Relaxed structures from a DFT study of B on C's site next to S on C's site in SiC (P63mc)

They can include metastable forms and reference structures, such as a clean host or a free molecule. Learned potentials proposed many of the starting structures, and made any amorphous part.

A periodic cell (BC198SSi200, charge +1), relaxed in r2SCAN:
400
Lattice="15.3893 0 0 -7.6947 13.3275 0 0 0 20.1545" pbc="T T T"
Si 0 0.001 -0.001
Si -1.538 2.667 0
Si 1.538 2.667 0
Si -3.077 5.332 0
Si 0 5.332 0
Si 3.076 5.332 0
Si -4.616 7.996 -0.001
Si -1.539 7.996 -0.001
Si 1.538 7.996 -0.001
Si 4.616 7.996 -0.001
Si 7.694 7.997 -0.002
Si -6.156 10.662 -0.001
Si 6.156 10.662 -0.001
C 0 0.001 1.889
C 3.075 0.001 1.886
C 6.154 -0.001 1.885
C 9.235 -0.001 1.885
C 12.314 0.001 1.886
C -1.538 2.666 1.89
C 1.538 2.666 1.89
C 4.614 2.667 1.885
C 7.694 2.668 1.884
C 10.775 2.667 1.885
C -3.077 5.332 1.89
C 0 5.332 1.89
C 3.076 5.332 1.89
C 6.153 5.333 1.885
C 9.235 5.333 1.885
C -4.616 7.997 1.889
C -1.539 7.996 1.89
C 1.538 7.996 1.89
C 4.616 7.997 1.889
C 7.694 7.998 1.888
C -6.156 10.662 1.889
C -3.079 10.66 1.886
C 0 10.66 1.887
C 3.078 10.66 1.886
C 6.156 10.662 1.889
Si 0 1.778 2.518
Si 3.076 1.778 2.514
Si 6.153 1.779 2.502
Si 9.236 1.779 2.502
Si 12.313 1.778 2.514
Si -1.539 4.443 2.518
Si 1.538 4.443 2.518
Si 4.615 4.444 2.514
Si 7.694 4.45 2.503
Si 10.773 4.444 2.514
Si -3.078 7.109 2.518
Si 0 7.108 2.518
Si 3.078 7.109 2.518
Si 6.155 7.111 2.514
Si 9.234 7.111 2.514
Si -4.619 9.773 2.516
Si -1.54 9.772 2.515
Si 1.539 9.772 2.515
Si 4.618 9.773 2.516
Si 7.694 9.774 2.517
Si -6.158 12.439 2.516
Si -3.084 12.436 2.504
Si 0 12.436 2.503
Si 3.084 12.436 2.504
Si 6.157 12.439 2.516
C 0 1.777 4.415
C 3.076 1.777 4.412
C 6.153 1.779 4.401
C 9.236 1.779 4.401
C 12.313 1.777 4.412
C -1.539 4.443 4.415
C 1.538 4.443 4.415
C 4.616 4.444 4.413
C 10.772 4.444 4.413
C 7.694 4.456 4.398
C -3.078 7.109 4.415
C 0 7.109 4.415
C 3.078 7.109 4.415
C 6.155 7.113 4.41
C 9.233 7.113 4.41
C -4.619 9.774 4.413
C -1.54 9.774 4.415
C 1.539 9.774 4.415
C 4.618 9.774 4.413
C 7.694 9.775 4.414
C -6.158 12.439 4.413
C -3.09 12.433 4.399
C 0 12.437 4.403
C 3.09 12.433 4.399
C 6.158 12.439 4.413
Si 0 0.001 5.034
Si 3.071 0 5.03
Si 12.318 0 5.03
Si -1.538 2.667 5.035
Si 1.537 2.667 5.035
Si 4.612 2.667 5.027
Si 7.694 2.686 4.986
Si 10.777 2.667 5.027
Si -3.077 5.332 5.035
Si 0 5.332 5.036
Si 3.076 5.332 5.035
Si 6.153 5.34 5.026
Si 9.235 5.34 5.026
Si -4.618 7.998 5.033
Si -1.539 7.995 5.036
Si 1.539 7.995 5.036
Si 4.617 7.998 5.033
Si 7.694 7.999 5.034
Si -3.082 10.658 5.03
Si 0 10.659 5.03
Si 3.082 10.658 5.029
Si 6.157 10.662 5.035
Si 9.232 10.662 5.035
Si -1.558 13.318 4.984
Si 1.557 13.318 4.984
C 0 -0.001 6.926
C -1.539 2.666 6.927
C 1.538 2.666 6.927
C 4.614 2.665 6.924
C 7.694 2.687 6.887
C 10.775 2.665 6.924
C -3.078 5.332 6.926
C 0 5.332 6.927
C 3.078 5.332 6.926
C 6.156 5.34 6.915
C 9.233 5.34 6.915
C -4.618 7.999 6.924
C -1.539 7.998 6.927
C 1.539 7.998 6.927
C 4.618 7.999 6.924
C 7.694 8 6.925
C -6.157 10.663 6.926
C -3.082 10.662 6.924
C 0 10.664 6.93
C 3.081 10.662 6.923
C 6.157 10.663 6.926
C -4.62 13.326 6.924
C -1.56 13.316 6.886
C 1.56 13.316 6.886
C 4.619 13.326 6.924
Si 7.694 0.885 7.257
Si 4.602 0.892 7.543
Si 10.786 0.892 7.543
Si 6.142 3.572 7.536
Si 9.247 3.572 7.536
Si -1.546 11.539 7.543
Si 1.546 11.539 7.543
Si 1.534 0.891 7.555
Si 13.855 0.891 7.555
Si 0 3.556 7.557
Si 3.072 3.558 7.558
Si 12.317 3.558 7.558
Si -1.538 6.219 7.558
Si 1.538 6.219 7.558
Si 4.614 6.225 7.553
Si 7.694 6.226 7.554
Si 10.775 6.225 7.553
Si -3.08 8.881 7.554
Si 0 8.88 7.558
Si 3.08 8.881 7.554
Si 6.156 8.886 7.557
Si 9.232 8.886 7.557
Si -4.623 11.549 7.556
Si 4.622 11.549 7.556
Si 7.694 11.551 7.558
S 7.694 0.89 9.431
C 6.126 3.595 9.424
C 9.263 3.595 9.424
C 4.606 6.233 9.449
C 10.783 6.233 9.449
C 1.528 0.892 9.452
C 4.585 0.889 9.452
C 10.804 0.889 9.452
C 13.861 0.892 9.452
C 0 3.557 9.452
C 3.075 3.555 9.452
C 12.314 3.555 9.452
C -1.537 6.22 9.453
C 1.537 6.22 9.453
C 7.694 6.227 9.453
C -3.08 8.876 9.45
C 0 8.885 9.454
C 3.079 8.876 9.45
C 6.155 8.886 9.454
C 9.234 8.886 9.454
C -4.623 11.548 9.455
C -1.556 11.523 9.451
C 1.556 11.523 9.451
C 4.622 11.548 9.455
C 7.694 11.552 9.455
Si 0 -0.001 10.082
Si -1.534 2.67 10.082
Si 1.534 2.67 10.082
Si 4.607 2.68 10.095
Si 10.782 2.68 10.095
Si -3.074 5.335 10.081
Si 0 5.332 10.08
Si 3.074 5.335 10.081
Si 6.137 5.373 10.087
Si 9.252 5.373 10.087
Si -4.618 7.999 10.082
Si -1.539 7.992 10.081
Si 1.539 7.992 10.081
Si 4.617 7.999 10.082
Si 7.694 8.003 10.083
Si -3.106 10.628 10.085
Si 0 10.647 10.092
Si 3.106 10.628 10.085
Si 6.162 10.658 10.083
Si 9.226 10.658 10.083
Si -4.659 13.322 10.086
Si 4.659 13.322 10.086
Si 7.694 2.964 10.165
Si -1.774 13.193 10.185
Si 1.773 13.193 10.185
C 0 0 11.969
C -1.529 2.666 11.967
C 1.529 2.666 11.967
C 4.58 2.665 11.972
B 7.694 2.666 12.009
C 10.808 2.665 11.972
C -3.075 5.333 11.968
C 0 5.332 11.967
C 3.075 5.333 11.968
C 6.14 5.363 11.971
C 9.249 5.363 11.971
C -4.614 8.003 11.968
C -1.539 7.996 11.967
C 1.538 7.996 11.967
C 4.613 8.003 11.968
C 7.694 8.001 11.971
C -3.088 10.65 11.972
C 0 10.657 11.971
C 3.087 10.65 11.972
C 6.157 10.661 11.97
C 9.231 10.661 11.97
C -4.627 13.324 11.973
C -1.574 13.29 12.003
C 1.574 13.29 12.003
C 4.627 13.324 11.973
Si 0 1.778 12.602
Si 3.059 1.78 12.605
Si 6.115 1.775 12.621
Si 9.274 1.775 12.621
Si 12.33 1.78 12.605
Si -1.537 4.443 12.6
Si 1.537 4.443 12.6
Si 4.616 4.447 12.603
Si 10.773 4.447 12.603
Si 7.694 4.488 12.63
Si -3.079 7.108 12.601
Si 0 7.106 12.601
Si 3.078 7.108 12.601
Si 6.149 7.12 12.605
Si 9.24 7.12 12.605
Si -4.624 9.767 12.606
Si -1.544 9.766 12.605
Si 1.543 9.766 12.605
Si 4.623 9.767 12.606
Si 7.694 9.773 12.604
Si -6.164 12.435 12.606
Si -3.112 12.412 12.634
Si 0 12.424 12.614
Si 3.111 12.412 12.634
Si 6.164 12.435 12.606
C 0 1.776 14.496
C 3.072 1.776 14.498
C 6.136 1.766 14.519
C 9.252 1.766 14.519
C 12.317 1.776 14.498
C -1.539 4.442 14.494
C 1.538 4.442 14.494
C 4.618 4.442 14.498
C 10.771 4.442 14.498
C 7.694 4.466 14.526
C -3.078 7.108 14.495
C 0 7.108 14.494
C 3.078 7.108 14.495
C 6.154 7.113 14.498
C 9.235 7.113 14.498
C -4.619 9.772 14.499
C -1.54 9.773 14.497
C 1.54 9.773 14.496
C 4.618 9.772 14.499
C 7.694 9.774 14.497
C -6.158 12.438 14.498
C -3.087 12.431 14.512
C 0 12.441 14.499
C 3.087 12.431 14.512
C 6.158 12.438 14.498
Si 0 0.001 15.122
Si 3.071 0.001 15.126
Si 6.149 0 15.131
Si 9.239 0 15.131
Si 12.318 0.001 15.126
Si -1.537 2.666 15.121
Si 1.537 2.666 15.121
Si 4.611 2.664 15.127
Si 7.694 2.667 15.105
Si 10.778 2.664 15.127
Si 0 5.33 15.118
Si 3.079 5.33 15.119
Si 6.155 5.337 15.129
Si 9.234 5.337 15.129
Si 12.31 5.33 15.119
Si -4.617 7.996 15.122
Si -1.539 7.994 15.12
Si 1.539 7.994 15.12
Si 4.617 7.996 15.122
Si 7.694 7.997 15.121
Si -3.081 10.655 15.128
Si 0 10.661 15.122
Si 3.081 10.655 15.128
Si 6.157 10.661 15.122
Si 9.232 10.661 15.122
C 0 0 17.009
C 3.076 0 17.011
C 12.313 0 17.011
C -1.538 2.666 17.008
C 1.538 2.666 17.008
C 4.612 2.667 17.013
C 7.694 2.665 17.003
C 10.777 2.667 17.013
C -3.077 5.332 17.007
C 0 5.331 17.007
C 3.076 5.332 17.007
C 6.151 5.334 17.015
C 9.237 5.334 17.015
C -4.616 7.996 17.009
C -1.539 7.996 17.007
C 1.539 7.996 17.007
C 4.616 7.996 17.009
C 7.694 7.997 17.009
C -6.156 10.662 17.009
C -3.078 10.659 17.012
C 0 10.661 17.008
C 3.078 10.659 17.012
C 6.156 10.662 17.009
C -1.54 13.323 17.014
C 1.54 13.323 17.014
Si 1.537 0.89 17.639
Si 4.616 0.889 17.639
Si 7.694 0.89 17.636
Si 10.773 0.889 17.639
Si 13.852 0.89 17.639
Si 0 3.555 17.638
Si 3.076 3.556 17.639
Si 6.156 3.554 17.635
Si 9.233 3.554 17.635
Si 12.313 3.556 17.639
Si -1.539 6.219 17.637
Si 1.538 6.219 17.637
Si 4.614 6.22 17.64
Si 7.694 6.22 17.639
Si 10.775 6.22 17.64
Si -3.078 8.883 17.639
Si 0 8.883 17.637
Si 3.078 8.883 17.639
Si 6.155 8.884 17.638
Si 9.234 8.884 17.638
Si -4.618 11.55 17.639
Si -1.539 11.548 17.64
Si 1.539 11.548 17.64
Si 4.618 11.55 17.639
Si 7.694 11.551 17.638
C 1.538 0.89 19.533
C 4.615 0.889 19.533
C 7.694 0.888 19.531
C 10.773 0.889 19.533
C 13.851 0.89 19.533
C 0 3.555 19.533
C 3.075 3.556 19.534
C 6.155 3.554 19.531
C 9.234 3.554 19.531
C 12.313 3.556 19.534
C -1.538 6.22 19.533
C 1.538 6.22 19.533
C 4.614 6.22 19.534
C 7.694 6.22 19.533
C 10.775 6.22 19.534
C -3.077 8.884 19.533
C 0 8.884 19.532
C 3.077 8.884 19.533
C 6.155 8.885 19.533
C 9.234 8.885 19.533
C -1.539 11.548 19.534
C 1.539 11.548 19.534
C -4.617 11.55 19.533
C 4.617 11.55 19.533
C 7.694 11.551 19.533
Si 6.155 -0.001 20.148
Si 9.234 -0.001 20.148
Si 4.615 2.667 20.15
Si 7.694 2.667 20.147
Si 10.774 2.667 20.15
Si 3.076 0.001 20.151
Si 12.313 0.001 20.151
Si 6.154 5.332 20.15
Si 9.235 5.332 20.15
Si -3.078 10.66 20.152
Si 0 10.659 20.152
Si 3.078 10.66 20.152

A periodic cell (BC198SSi200, net moment 1 μB), relaxed in r2SCAN:
400
Lattice="15.3893 0 0 -7.6947 13.3275 0 0 0 20.1545" pbc="T T T"
Si 9.234 0.001 -0.001
Si 12.31 0.001 0
Si -1.54 2.666 0
Si 7.696 2.666 -0.001
Si 10.772 2.666 0
Si -3.078 5.331 0
Si -0.001 5.331 -0.001
Si 3.077 5.331 -0.001
Si 6.156 5.331 -0.001
Si 9.234 5.33 -0.001
Si 1.538 7.997 -0.001
Si 4.616 7.997 -0.001
Si 3.077 10.663 -0.001
C 3.075 0.004 1.876
C 6.16 0.003 1.877
C 9.234 0.001 1.888
C 12.31 0.001 1.888
C 15.386 0.002 1.884
C -1.54 2.666 1.888
C 1.536 2.668 1.883
C 4.618 2.668 1.883
C 7.695 2.667 1.887
C 10.772 2.666 1.889
C -3.079 5.331 1.889
C -0.001 5.331 1.887
C 3.077 5.332 1.887
C 6.156 5.331 1.887
C 9.233 5.33 1.888
C -1.539 7.992 1.879
C 1.538 7.997 1.886
C 4.616 7.997 1.887
C 7.694 7.995 1.884
C 10.772 7.991 1.878
C -3.077 10.662 1.878
C 0.004 10.664 1.878
C 3.077 10.663 1.887
C 6.152 10.663 1.883
C 9.229 10.663 1.876
Si -0.001 1.779 2.516
Si 3.077 1.783 2.506
Si 6.156 1.778 2.516
Si 9.233 1.777 2.519
Si 12.311 1.778 2.519
Si -1.54 4.443 2.519
Si 1.538 4.444 2.516
Si 4.617 4.444 2.516
Si 7.695 4.443 2.518
Si 10.772 4.443 2.52
Si -3.078 7.109 2.517
Si -0.001 7.108 2.517
Si 3.076 7.109 2.517
Si 6.155 7.108 2.516
Si 9.234 7.107 2.516
Si -4.621 9.769 2.5
Si -1.531 9.769 2.503
Si 1.538 9.774 2.517
Si 4.615 9.774 2.516
Si 7.689 9.772 2.506
Si -6.157 12.44 2.504
Si -3.076 12.446 2.5
Si -0.001 12.439 2.515
Si 3.077 12.44 2.518
Si 6.154 12.44 2.515
C -0.001 1.778 4.412
C 3.076 1.793 4.397
C 6.157 1.781 4.411
C 9.233 1.778 4.415
C 12.311 1.778 4.415
C -1.539 4.443 4.415
C 1.538 4.446 4.41
C 4.616 4.446 4.41
C 7.694 4.443 4.413
C 10.772 4.443 4.415
C -3.078 7.109 4.414
C 0.001 7.106 4.412
C 3.077 7.11 4.411
C 6.153 7.107 4.412
C 9.231 7.106 4.412
C -4.631 9.765 4.379
C -1.521 9.763 4.379
C 1.541 9.774 4.411
C 4.614 9.773 4.41
C 7.68 9.768 4.399
C -6.158 12.441 4.401
C 0 12.438 4.411
C 3.077 12.439 4.414
C 6.153 12.439 4.411
C -3.077 12.456 4.378
Si 3.082 0.02 4.994
Si 6.155 0 5.032
Si 9.231 0 5.038
Si 12.309 0.001 5.036
Si 15.387 0 5.029
Si -1.54 2.667 5.038
Si 1.537 2.673 5.032
Si 4.619 2.67 5.032
Si 7.694 2.667 5.038
Si 10.771 2.666 5.038
Si -3.078 5.333 5.039
Si 0.001 5.332 5.036
Si 3.077 5.334 5.033
Si 6.155 5.331 5.035
Si 9.232 5.33 5.037
Si -4.618 7.999 5.035
Si -1.536 7.999 5.037
Si 1.538 7.997 5.035
Si 4.615 7.996 5.034
Si 7.692 7.993 5.031
Si -3.068 10.658 4.989
Si -0.001 10.659 5.036
Si 3.077 10.661 5.035
Si 6.148 10.661 5.03
Si 9.22 10.651 4.994
C 3.058 0.048 6.892
C 6.176 0.026 6.925
C 9.237 0.002 6.928
C 12.311 0 6.927
C 15.383 0.001 6.924
C -1.538 2.666 6.929
C 1.535 2.676 6.922
C 4.615 2.671 6.922
C 7.698 2.674 6.928
C 10.773 2.666 6.928
C 0.005 5.324 6.925
C 3.078 5.335 6.92
C 6.153 5.332 6.925
C 9.229 5.323 6.927
C 12.312 5.327 6.929
C -1.523 7.967 6.928
C 1.542 7.995 6.926
C 4.615 7.996 6.925
C 7.69 7.995 6.925
C 10.758 7.968 6.932
B -3.053 10.648 6.911
C 0.034 10.662 6.927
C 3.086 10.661 6.925
C 6.144 10.66 6.923
C 9.184 10.657 6.895
Si -4.639 11.566 7.282
Si 1.525 0.907 7.542
Si 4.628 0.892 7.541
Si 9.233 8.877 7.542
Si 7.672 11.55 7.541
Si 7.701 0.901 7.556
Si 10.772 0.89 7.557
Si 13.846 0.891 7.556
Si 0.001 3.558 7.561
Si 3.077 3.562 7.553
Si 6.156 3.557 7.56
Si 9.233 3.553 7.558
Si 12.311 3.553 7.558
Si -1.53 6.209 7.554
Si 1.54 6.22 7.555
Si 4.615 6.22 7.555
Si 7.692 6.215 7.554
Si 10.765 6.207 7.556
Si -3.074 8.849 7.554
Si 0 8.885 7.554
Si 3.077 8.885 7.555
Si 6.15 8.882 7.553
Si 1.552 11.549 7.553
Si -1.505 11.567 7.553
Si 4.612 11.551 7.554
C 1.493 0.918 9.436
C 4.662 0.913 9.437
C 3.078 3.574 9.445
C 7.702 0.892 9.455
C 10.774 0.89 9.454
C 13.846 0.888 9.454
C -0.001 3.562 9.457
C 6.158 3.563 9.456
C 9.234 3.552 9.455
C 12.311 3.551 9.454
C -1.533 6.204 9.454
C 1.539 6.221 9.454
C 4.618 6.221 9.453
C 7.692 6.209 9.452
C 10.771 6.213 9.456
C -3.06 8.832 9.477
C 0.005 8.882 9.458
C 3.078 8.885 9.454
C 6.15 8.882 9.454
C 9.221 8.857 9.454
C 7.659 11.548 9.452
S -4.632 11.61 9.484
C -1.485 11.558 9.477
C 1.555 11.553 9.454
C 4.608 11.553 9.453
Si 6.174 0.007 10.09
Si 9.238 0.003 10.078
Si 12.308 0.004 10.079
Si 15.377 0.008 10.083
Si -1.536 2.669 10.078
Si 1.549 2.688 10.094
Si 4.607 2.685 10.093
Si 7.693 2.669 10.079
Si 10.773 2.665 10.077
Si -3.076 5.325 10.077
Si 0.003 5.328 10.079
Si 3.078 5.338 10.076
Si 6.153 5.328 10.078
Si 9.233 5.324 10.079
Si -1.514 7.961 10.088
Si 1.542 7.993 10.079
Si 4.611 7.992 10.079
Si 7.672 7.967 10.08
Si 10.776 7.977 10.093
Si 0.041 10.658 10.088
Si 3.079 10.66 10.079
Si 6.119 10.655 10.082
Si 3.077 0.443 10.244
Si -2.858 10.534 10.15
Si 9.017 10.537 10.172
C 0 0 11.969
C 6.157 0.005 11.975
C 9.235 -0.001 11.968
C 12.311 -0.001 11.967
C 1.524 2.68 11.982
C 4.633 2.68 11.981
C 7.697 2.666 11.968
C 10.773 2.665 11.967
C 13.848 2.665 11.967
C -3.077 5.329 11.968
C 0.001 5.333 11.97
C 3.078 5.331 11.969
C 6.156 5.334 11.968
C 9.232 5.329 11.968
C -1.529 7.988 11.978
C 1.542 7.995 11.97
C 4.615 7.996 11.969
C 7.689 7.991 11.971
C 10.769 7.99 11.976
C -3.06 10.649 11.989
C 9.212 10.647 12.001
C 0.012 10.658 11.978
C 3.079 10.661 11.969
C 6.149 10.659 11.972
C -4.617 13.326 12.031
Si -0.003 1.786 12.604
Si 3.079 1.807 12.592
Si 6.159 1.787 12.607
Si 9.234 1.777 12.597
Si 12.311 1.777 12.597
Si -1.536 4.441 12.598
Si 1.535 4.448 12.606
Si 4.622 4.448 12.605
Si 7.692 4.441 12.599
Si 10.773 4.441 12.598
Si -3.073 7.101 12.603
Si 0.008 7.103 12.605
Si 3.078 7.106 12.6
Si 6.15 7.103 12.602
Si 9.229 7.1 12.604
Si -4.615 9.76 12.607
Si -1.512 9.757 12.623
Si 1.547 9.769 12.606
Si 4.611 9.77 12.604
Si 7.667 9.756 12.627
Si -6.163 12.441 12.614
Si -3.069 12.44 12.612
Si 0.005 12.439 12.603
Si 3.078 12.438 12.599
Si 6.151 12.439 12.601
C 0 1.776 14.497
C 3.078 1.787 14.498
C 6.156 1.777 14.499
C 9.234 1.777 14.493
C 12.311 1.777 14.493
C -1.538 4.442 14.494
C 1.54 4.446 14.499
C 4.617 4.447 14.499
C 7.694 4.442 14.494
C 10.772 4.442 14.493
C -3.077 7.107 14.496
C 0.003 7.107 14.499
C 3.079 7.108 14.496
C 6.155 7.107 14.496
C 9.232 7.107 14.497
C -4.617 9.774 14.495
C -1.534 9.77 14.506
C 1.542 9.772 14.499
C 4.616 9.772 14.497
C 7.689 9.769 14.508
C -6.159 12.438 14.5
C -3.074 12.437 14.499
C 0.002 12.438 14.496
C 3.078 12.438 14.494
C 6.155 12.438 14.495
Si 3.079 0.008 15.115
Si 6.159 0.002 15.121
Si 9.235 0.001 15.117
Si 12.31 0.001 15.117
Si 15.386 0.001 15.121
Si -1.539 2.665 15.118
Si 1.54 2.668 15.119
Si 4.616 2.669 15.12
Si 7.695 2.666 15.118
Si 10.772 2.665 15.116
Si -3.077 5.328 15.117
Si 0.001 5.33 15.12
Si 3.078 5.333 15.121
Si 6.155 5.33 15.12
Si 9.233 5.328 15.118
Si -1.536 7.991 15.123
Si 1.541 7.995 15.121
Si 4.616 7.995 15.12
Si 7.692 7.991 15.125
Si 10.772 7.993 15.119
Si -3.076 10.662 15.122
Si 0.006 10.663 15.123
Si 3.078 10.662 15.12
Si 6.15 10.663 15.124
Si 9.232 10.662 15.122
C -0.002 0 17.007
C 3.078 0.001 17.003
C 6.157 0 17.007
C 9.235 0.001 17.005
C 12.311 0 17.005
C -1.54 2.666 17.006
C 1.537 2.667 17.007
C 4.618 2.667 17.008
C 7.696 2.666 17.006
C 10.773 2.666 17.005
C -3.078 5.33 17.005
C 0 5.331 17.007
C 3.078 5.332 17.009
C 6.156 5.331 17.007
C 9.233 5.33 17.005
C -4.617 7.996 17.005
C -1.539 7.995 17.008
C 1.54 7.996 17.008
C 4.617 7.996 17.007
C 7.694 7.995 17.009
C -6.157 10.661 17.006
C -3.078 10.661 17.005
C 0.002 10.662 17.008
C 3.078 10.662 17.007
C 6.154 10.662 17.008
Si 1.538 0.89 17.634
Si 4.617 0.89 17.635
Si 7.696 0.89 17.636
Si 10.772 0.889 17.636
Si 13.849 0.89 17.636
Si -0.001 3.554 17.637
Si 3.078 3.555 17.637
Si 6.157 3.554 17.637
Si 9.234 3.554 17.637
Si 12.311 3.554 17.636
Si -1.539 6.217 17.637
Si 1.539 6.219 17.638
Si 4.617 6.219 17.638
Si 7.695 6.217 17.638
Si 10.772 6.217 17.635
Si -3.078 8.884 17.636
Si 0.001 8.884 17.637
Si 3.078 8.885 17.638
Si 6.155 8.884 17.638
Si 9.233 8.884 17.636
Si -4.617 11.552 17.634
Si -1.538 11.551 17.636
Si 1.54 11.552 17.636
Si 4.615 11.552 17.638
Si 7.693 11.552 17.636
C 1.537 0.89 19.527
C 4.617 0.889 19.527
C 7.697 0.89 19.528
C 10.772 0.889 19.531
C 13.848 0.89 19.53
C -0.002 3.555 19.53
C 3.077 3.555 19.531
C 6.157 3.555 19.53
C 9.234 3.554 19.531
C 12.311 3.554 19.531
C -1.54 6.217 19.529
C 1.538 6.22 19.532
C 4.617 6.22 19.532
C 7.695 6.218 19.531
C 10.772 6.217 19.528
C -3.078 8.884 19.527
C 0 8.885 19.529
C 3.078 8.886 19.531
C 6.155 8.885 19.531
C 9.233 8.884 19.528
C -4.618 11.551 19.526
C -1.538 11.551 19.527
C 1.54 11.552 19.529
C 4.616 11.552 19.53
C 7.692 11.552 19.527
Si -0.002 0.001 20.15
Si 3.076 0.002 20.146
Si 6.158 0.002 20.148
Si -4.617 7.994 20.149
Si -1.54 7.994 20.15
Si -6.158 10.663 20.147
Si -3.078 10.662 20.149
Si 0.002 10.664 20.149
Si 1.537 2.667 20.15
Si 4.618 2.666 20.151
Si 7.695 7.995 20.151
Si 6.154 10.663 20.151
